Simulation summary

Calculations on P on In's site next to a vacancy of In in zinc-blende InP (space group F-43m) (charge 0, spin 1/2, about Cs symmetry, nucleus: P with 4 In at 2.56 to 2.57 Å, 4.06 Å from the atom with the most spin) with HSE (remark: a lower, rearranged state exists) yield a ∫(ρ↑ − ρ↓) dV over the atom's Voronoi cell of 0.038 electrons, a l = 0 projected spin population in the atom's PAW sphere of 0.002 electrons and a p-orbital spin population in the atom's PAW sphere of 0.022 electrons.